Calculated properties

compound; symmetry; system; method; remark; result; lab value
Al3PAs2; Cc, monoclinic; neutral aluminum monovacancy (site 2 of 3), 36-atom simulation cell; DFT (PBE); doubtful: the moment doesn't fit the electron count, so bands are partly filled on this k-mesh; "calculated widest gap near the Fermi level 1.108 eV; calculated gap between filled and empty levels 0.000 eV"; -
Ti2P; P31m, trigonal; -; DFT (PBEsol); doubtful; density of states within about 0.4 eV of the Fermi level 0.741 states/eV per atom; -
altaite (PbTe); -; (110)-oriented surface, t_film = 11.5 Å; DFT (PBE); -; ionization potential 4.47 eV; PbTe (Fm-3m): ionisation energy 5 eV (sum of gap and electron affinity)
Ga2AlAs3; I-4m2, tetragonal; magnesium on the aluminum site, substituted fraction x = 1/5; DFT (PBE); -; "lattice constant a 4.097 Å; lattice constant c 17.22 Å; mean distance from the doped site to its 4 nearest neighbours 2.586 Å; change in volume per atom 0.990 %"; -
TiZnTe4; P2/m; neutral Ti vacancy, 24-atom cell, from the pure elements; DFT (PBE); doubtful: it includes the strain energy of another functional's geometry; defect formation energy 2.66 eV; -
Au2O3(010) surface; Fdd2, orthorhombic; t_film = 12.8 Å; DFT (PBEsol); -; surface energy 1.28 J/m²; -
Al2O3; Pbcn; (010) surface, 9.6 Å film; rigid-ion Morse (force field); -; surface energy 3.15 J/m²; Al2O3 (phase not stated): mean surface energy 0.905 J/m² (face)
ScInSiGeO7; P1, triclinic; -; DFT (PBEsol); -; "hole mass (harmonic mean over directions) 2.007 m_e; shear modulus (Hill average) 54.52 GPa; Young's modulus (Hill average) 145.0 GPa; highest zone-centre vibration of the computed cell 1053 cm⁻¹"; -
Ru2CoNi(110) surface; Pmmm, orthorhombic; t_film = 6.3 Å; r2SCAN+rVV10; -; calculated band gap 0.00 eV; -
W2MoSi6; C222, orthorhombic; neutral hydrogen interstitial, 36-site supercell, all Δμ = 0 relative to the elemental phases; MACE-MPA-0 (machine-learned potential); -; defect formation energy 1.38 eV; -
Al4BAs5; Cm, monoclinic; neutral arsenic monovacancy (site 3 of 5), 30-site supercell, all Δμ = 0 relative to the elemental phases; DFT (r2SCAN); -; defect formation energy 4.05 eV; -
GeSi3; P3m1; (11-20) surface, 7.7 Å film, hydrogen-capped; DFT (PBE); -; ionization potential 4.85 eV; -